First-principles data

When the reactant complex of the gas-phase protolysis NbH3Cp2 + HCl → NbH3CpCl + CpH (singlet state) is calculated with ωB97X-D3(BJ), the S − ΣS(free reactants) at 298 K, 1 bar is -128.3 J/(mol K) and the total Hirshfeld charge of the reactant 1 fragment is 0.07 e. We ran r2SCAN meta-GGA on PtAl2 (platinum dialuminide) (Fm-3m, No. 225) (C1 structure, uniaxially strained normal to (110) with the lateral cell frozen) (remark: past the first instability in r2SCAN) and found that its tension-positive in-plane direct stress along [001] at the highest stress reached is 10.3 GPa, its normal stress along the in-plane direction transverse to [001] at the highest stress (tensile positive, compressive negative) is 9.94 GPa, its d_min(Pt–Al) at peak stress (neighbor pairs of the unstrained lattice) is 2.58 Å, its longest Pt-Al distance at maximum stress among pairs that are neighbours in the undeformed lattice is 2.95 Å, its shortest Al–Al bond length at peak stress among bonds present in the unstrained crystal is 2.86 Å and its largest separation of initially neighboring aluminum atoms at the highest stress reached is 3.32 Å.